Crystal	Space group	Functional	Net moment [μB per atom]
Co1 Ga1 Li2 O4	P6₃mc	r²SCAN+U	0.00